Q: What does r2SCAN+rVV10 give for polar orthorhombic (Pca21) HfO<sub>2</sub> with Pb on 9.38% of the cation sites and compensating vacancies on 4.69% of the O sites (stress-free, Hf<sub>29</sub>Pb<sub>3</sub>O<sub>61</sub> SQS supercell, one configuration) (remark: not checked against measurements)?
A: The bulk modulus K (VRH) is 167 GPa and the isotropic aggregate shear modulus, (G<sub>V</sub> + G<sub>R</sub>)/2 is 94 GPa.

Q: What does DFT-PBEsol give for the band of the rock of CH3 bonded to N (mixed with the antisymmetric deformation of CH3 bonded to N; the highest in wavenumber of 4 such; 4 modes per cell) at the reacting site after the step Hf(NMe2)4 → Hf(NMe2)3* + NMe2* on clean Ru(0001) (supercell cross-section 1.0 nm²) (remark: not checked against measurements; the product may have lower forms)?
A: The absolute IR intensity A per cell (E-field perpendicular to the surface) is 11 km/mol.

Task: estimate the transition-state theory on rev-vdW-DF2//r2SCAN+rVV10 result for the reaction [C2H3O2]* + Ru(EtCp)2 → EtCp* + [C2H3O2]Ru(EtCp)* (Ru(EtCp)2 = bis(ethylcyclopentadienyl)ruthenium) at a full inhibitor layer of acetic acid (bound by AcOH + OH* → C2H3O2* + H2O; 6.7 per nm²), less one molecule per cell, on non-crystalline HfO<sub>2</sub> with 6.7 surface OH groups per square nanometer (at a gas pressure of 10 Pa, in a 1.19 nm² simulation cell) (remark: not checked against measurements; from a constrained structure, not a true saddle; one patch of a glass that a learned potential made; the final products' energy is unknown; with estimated vibrations).
Answer: log10 of the net turnover frequency in s⁻¹ at 150 °C, neglecting competing reactions -50.0, log10 of the net turnover frequency in s⁻¹ at 250 °C, neglecting competing reactions -40.8 and log10 of the net turnover frequency in s⁻¹ at 350 °C, neglecting competing reactions -34.6

Q: What does HSE06 on r2SCAN+rVV10 geometries give for rutile TiO2 with 2 Al for Ti and 1 O vacancy in 16 formula units (lowest arrangement found, (110) film clamped to the lattice of IrO2, space group Cm) (remark: not checked against measurements; the rutile cell can't hold a distortion that may lower it; for one orientation of the dopants)?
A: The calculated band gap E<sub>g</sub> is 3.71 eV.

Task: estimate the ωB97M-V//PBE0-D3(BJ) result for the gas-phase reaction AgCl(PH3) → AgCl + PH3 (remark: not checked against measurements).
Answer: reaction enthalpy for bond cleavage at 298 K 120.8 kJ mol⁻¹, ΔG (298 K, 1 bar) 79 kJ mol⁻¹, ΔG (500 K, 1 bar) 50 kJ mol⁻¹ and ΔG (700 K, 1 bar) 21 kJ mol⁻¹

Q: What does DFT (r2SCAN) give for the (B<sub>Ge</sub> + O<sub>i</sub>) complex in Ge (experimental lattice constants, q = -1) (remark: such values missed their lab check; one k-point can split like atoms by about 0.3 eV)?
A: The initial-state Ge 2p BE shift vs. the perfect crystal (avg. of 2 atoms, 4.2 Å from defect center) is -0.13 eV, the initial-state Ge 2p core-level binding-energy shift relative to the perfect crystal (single atom 4.4 Å from the defect center, lower value of the 2 inequivalent sites at that distance) is -0.41 eV and the initial-state ΔE<sub>B</sub>(Ge 2p) w.r.t. perfect crystal (avg. of 2 atoms at r = 4.4 Å from defect center, higher-valued of 2 site types at this r) is -0.29 eV.

Q: What does ωB97X-D3(BJ) give for gaseous Mo(iPrCp)⁺ (triplet, rearranged, cation of: (isopropylcyclopentadienyl)molybdenum)?
A: The net atomic charge of molybdenum in the Hirshfeld scheme is 0.63 e and the Hirshfeld spin population on the Mo atom is 1.78.

Task: estimate the optB88-vdW//rev-vdW-DF2 result for the reaction Ti(cyclo[CCHCHCHCH])(Cp)* → Ti(Cp)* + cyclo[CCHCHCHCH]* on Si-terminated C54-TiSi2(111) (remark: this method puts whole depositions too far uphill; the surface itself rearranges).
Answer: reaction energy E<sub>rxn</sub>, non-interacting separate adsorbates -0.10 eV

Task: estimate the ωB97M-V//r2SCAN+rVV10 with a CCSD(T) cluster correction result for the etch step (*NH)2(*O)SiF + HCl(g) → (*NH)(*O)SiClF···*NH2 (HCl adding across the Si-N back bond; NH in place of two of the site's O neighbours) on α-cristobalite SiO2(101) with 4.9 single silanols per nm² (1.63 nm² cell) (remark: r2SCAN+rVV10 missed its lab check on barriers; the saddle covers only part of the step).
Answer: barrier height measured from the adsorbed state 0.61 eV, E<sub>TS</sub> relative to the separated reactants 0.35 eV and reverse activation energy 0.25 eV

Task: estimate the LAK on r2SCAN geometries result for an In atom (bonded to 6 O; to 5 O without the defect; 2.52 Å from the defect) at interstitial H (charge -1; as a hydroxyl; nearest metals Ga at 2.5 Å, In at 2.5 Å, In at 2.6 Å, In at 2.7 Å and Zn at 2.8 Å) in amorphous In-Ga-Zn-O (In:Ga:Zn = 1:1:4) (remark: such values missed their lab check, which had only other elements; a learned potential made the glass; it may ionize in a larger cell; metals trap two of the electrons, and in HSE06 such forms are almost never as stable as charge +1; includes a lasting rearrangement of the glass).
Answer: ¹¹⁵In nuclear quadrupole coupling constant (C_Q) -193 MHz

Task: estimate the DFT (r2SCAN) result for hexagonal SiC (space group P6<sub>3</sub>mc, no. 186) (4H structure, (10-10) plane under equal biaxial tensile strain, unconstrained out of plane).
Answer: volume strain ε<sub>V</sub> at 12% in-plane biaxial strain 22.3 % and volume strain ε<sub>V</sub> at 14% in-plane biaxial strain 26.3 %

Q: What does HSE06-D3(BJ)//r2SCAN+rVV10 give for the reaction Cl* + H* → HCl(g) (recombinative desorption) at the two atoms of one dimer (C-Cl and C-H) on otherwise H-covered diamond(001)-2×1 (periodic surface cell, 1.01 nm²) (remark: not checked against measurements)?
A: The overall reaction energy, products separated is 3.33 eV.

Q: What does DFT (r2SCAN) give for Ni<sub>Al</sub> in α-AlF<sub>3</sub>?
A: The N<sub>unpaired</sub> (q = +1) is 0.0, the N<sub>unpaired</sub> (q = -1) is 2 and the on-site magnetic moment of Ni in the -1 charge state, integrated over the PAW sphere is 1.78 μB.

Task: estimate the DFT (LDA) result for cation-codoped polar orthorhombic Hf<sub>0.5</sub>Zr<sub>0.5</sub>O<sub>2</sub> containing Lu (12.5% of cation sites) and Ta (12.5% of cation sites) (zero pressure, single Hf<sub>12</sub>Zr<sub>12</sub>Lu<sub>4</sub>Ta<sub>4</sub>O<sub>64</sub> SQS realization, uniform (no nucleation or domain walls) switching via Pbcm with through-plane O displacement past the cations) (remark: not checked against measurements).
Answer: activation barrier for ferroelectric switching 144.2 meV per formula unit, energy offset of the reversed-polarization state from the starting state, without dopant migration -0.5 meV per formula unit and half of the polarisation reversal 2P_s along the c-axis 66.5 μC/cm²

Task: estimate the PBE0-D3(BJ)//ωB97X-D3(BJ) result for the formation of the HfCl⁺/H⁻ ion pair in electron collisions with free HfHCl molecules (remark: not checked against measurements).
Answer: thermochemical reaction threshold ΔE(0 K) 9.20 eV

Task: estimate the DFT-PBEsol result for ZrO<sub>2</sub> in the tetragonal P42/nmc structure with Er replacing 6.25% of the cations, charge-balanced by vacancies on 1.56% of the O sites (stress-free, Zr<sub>30</sub>Er<sub>2</sub>O<sub>63</sub> SQS supercell, one configuration) (remark: not checked against measurements; 4f levels left out).
Answer: calculated band gap E<sub>g</sub> (counting any defect levels) 3.93 eV

Task: estimate the HSE06 (relaxed in HSE06) result for Cl on O's site in amorphous In-Ga-Zn oxide (In:Ga:Zn = 1:4:1) (at an O site originally bonded to Ga at 1.82 Å, Zn at 1.96 Å, In at 2.08 Å) (remark: a learned potential made the glass; not checked against measurements; one site in one model; includes a lasting rearrangement of the glass).
Answer: transition level ε(+/−) measured down from the CBM -0.41 eV

Q: What does PBEsol + Landauer transport give for Zn at the Σ9 (221)[1-10] symmetric tilt grain boundary in fcc Cu (substituting for Cu, 2.61 solute atoms per nm²) (remark: the same calculation in r2SCAN missed its lab check on pure metals' clean boundaries; may not be converged)?
A: The added area-specific resistance vs. the undoped boundary is -0.001 fΩ m², the areal resistance is 0.245 fΩ m², the average reflection probability R is 21.9 % and the Landauer conductance per unit cross-sectional area is 0.8920 ×10¹⁵ S/m².

Task: estimate the transition-state theory on PBEsol result for Rh/Rh(111), single adatom at a B-type step with alternating Rh and W edge atoms (remark: the same calculation in r2SCAN+rVV10 missed its lab check on barriers; the added element's arrangement is assumed).
Answer: adatom jump rate per path on the terrace at 25 °C 1.6e+07 s⁻¹, adatom jump rate per path on the terrace at 100 °C 1.8e+08 s⁻¹, adatom jump rate per path on the terrace at 250 °C 2.7e+09 s⁻¹ and adatom jump rate per path on the terrace at 400 °C 1.2e+10 s⁻¹

Q: What does ωB97M-V//ωB97X-D3(BJ) give for the gas-phase ion-pair formation e⁻ + GeH3(CF3) → GeH2(CF3)⁺ + H⁻ + e⁻ (remark: not checked against measurements)?
A: The thermochemical reaction threshold ΔE(0 K) is 11.18 eV.

Q: What does RPBE give for Cl<sub>i</sub> in hexagonal Al<sub>3</sub>Y (space group P6<sub>3</sub>/mmc, no. 194) (remark: not checked against measurements)?
A: The defect formation energy relative to the lowest-energy Cl site at the Al-rich limit where a native defect becomes spontaneous is 0.77 eV, the defect formation energy relative to the lowest-energy Cl site at the Y-rich limit where a native defect becomes spontaneous is 1.59 eV and the defect formation energy relative to the lowest-energy Cl site, with chemical potentials halfway between their extremes is 1.07 eV.

Task: estimate the transition-state theory on PBE0-D3(BJ) result for the gas-phase reaction Rh(iPr-amd)3 + NH3 → Rh(NH2)(iPr-amd)2 + HiPr-amd (iPr-amd: N,N'-diisopropylacetamidinato) (remark: not checked against measurements; the saddle lies below the separated products; the barrier from the reactants' complex may be much higher).
Answer: log10 of the reaction frequency per molecule (s⁻¹) in 100 Pa of co-reactant at 200 °C -2.7, log10 of the reaction frequency per molecule (s⁻¹) in 100 Pa of co-reactant at 300 °C -0.2 and log10 of the reaction frequency per molecule (s⁻¹) in 100 Pa of co-reactant at 400 °C 1.0

Task: estimate the RPBE on r2SCAN geometries result for vacancy-mediated Ru diffusion in cubic NiAl (space group Pm-3m, no. 221) (on the Ni sublattice, in a pair with one Ni vacancy) (remark: not checked against measurements).
Answer: vacancy–solute binding energy, positive for attraction 0.04 eV

Task: estimate the DFT (r2SCAN) result for an O vacancy near the interface of orthorhombic Hf<sub>0.5</sub>Zr<sub>0.5</sub>O<sub>2</sub>(100) on amorphous SiO<sub>2</sub> (site 0.4 Å inside orthorhombic Hf<sub>0.5</sub>Zr<sub>0.5</sub>O<sub>2</sub>, counted from interface 2, coordinated to 1 Hf and 1 Zr) (remark: one site in one model; shallow levels aren't counted).
Answer: stable charge q for E<sub>F</sub> at the VBM of orthorhombic Hf<sub>0.5</sub>Zr<sub>0.5</sub>O<sub>2</sub> 2 e and favored charge state at E<sub>F</sub> = E<sub>C</sub> of orthorhombic Hf<sub>0.5</sub>Zr<sub>0.5</sub>O<sub>2</sub> 0.00 e

Q: What does PBE0-D3(BJ) give for the gas-phase reaction SbH2Et → SbH + C2H6 (remark: not checked against measurements; the products need a change of spin)?
A: The single-step enthalpy barrier at 298 K is 172.6 kJ mol⁻¹ and the entropy change from reactants to transition state at 298 K and 1 bar, one step is 6 J/(mol K).

Task: estimate the r2SCAN+rVV10 result for a free-standing (100) film of 6 cation layers cut from β (C2/m) Ga2O3 (indexed on a 12.2 × 3.0 × 5.8 Å cell, 2×1 cell, with 2 × (O replaced by NH) on each face per 35 Å² cell) (remark: not checked against measurements; sensitive to the arrangement of H; the k-mesh can miss a band edge).
Answer: electron affinity E<sub>vac</sub> − E<sub>C</sub> (bulk E<sub>C</sub>, avg. of both faces) 2.88 eV

Task: estimate the a collision-limit estimate on ωB97M(2)//PBE0-D3(BJ) with Lindemann falloff result for the gas-phase reaction Al(MeCp)I2 → AlI2 + MeCp (remark: not checked against measurements).
Answer: log k upper limit (base 10, k in s⁻¹) at 300 °C and 100 Pa N<sub>2</sub> -9.9

Q: What does DD-PBE0 on HSE06 geometries give for the (V<sub>N</sub> + H<sub>i</sub>) complex in h-BN (space group P6<sub>3</sub>/mmc, no. 194) (at the measured lattice, charge -1, spin 1/2, about Cs symmetry, nucleus: N with 3 B at 1.45 to 1.58 Å, 1.58 Å from the atom with the most spin, mean of 2 alike)?
A: The ¹⁴N Fermi contact hyperfine constant is -2.97 MHz, the dipolar hyperfine coupling T of ¹⁴N (A∥ = A<sub>iso</sub> + 2T) is 0.35 MHz, the C<sub>Q</sub>(¹⁴N) is 0.80 MHz and the net spin within the atom's Voronoi cell is 0.005 electrons.

Task: estimate the PBE0-D3(BJ)/SMD//B3LYP-D4 result for Si(OH)<sub>2</sub>F–OSi(OH)<sub>3</sub> + H2O (aqueous Si–O cleavage assisted by H<sub>2</sub>SO<sub>4</sub>, SiO<sub>2</sub> cluster model) (with 3 extra water molecules treated explicitly, 1 mol L⁻¹ preassembled etchant, via an associative pathway) (remark: this method missed its lab check; the change with temperature is unreliable).
Answer: per-bond log10 TST rate (rate in s⁻¹) for 1 M preassociated etchant at T = 80 °C 2.6 and per-bond log10 TST rate (rate in s⁻¹) for 1 M preassociated etchant at T = 160 °C 2.2

Task: estimate the RPBE//rev-vdW-DF2 result for the reaction chd* → cyclo[CH2CHCHCHCHCH]* + H* on Si-terminated TiSi(210) (axes b < c < a) (chd: 1,3-cyclohexadiene).
Answer: transition-state level on the energy profile, with the gas-phase reactant as zero 0.91 eV

Task: estimate the TASK result for interstitial C near the interface of SiO2 on 4H-SiC(1-100) (0.9 Å into the 4H-SiC from interface 1, bonded to 3 C at charge +2, bonded to 3 C + 1 Si at charge -4) (remark: one site in one model; a metastable level in HSE06; includes a wider rearrangement of the stack; the defect moves or rebonds away from this site; the same calculation in HSE06 missed its lab check).
Answer: E<sub>t</sub> − E<sub>v</sub> (0/-1), 4H-SiC 2.68 eV

Task: estimate the one-shot HSE06 on r2SCAN+rVV10 orbitals and geometries result for a freestanding (100)-oriented film of rocksalt AlN (Fm-3m, 6 cation layers thick) (without adsorbed species) (remark: this method missed its lab check; the k-mesh can miss a band edge).
Answer: IE from the bulk valence band edge (two-face mean) 5.39 eV